First-principles data

According to LDA, Ti2AlRh (P4/mmm) (remark: without LO-TO splitting) has a top zone-centre optical mode of 373 1/cm.
At the PET-OMat-S (machine-learned potential) level, Mg4IrPtSi2 (P-6m2) (remark: without LO-TO splitting) shows a top zone-centre optical mode of 344 1/cm.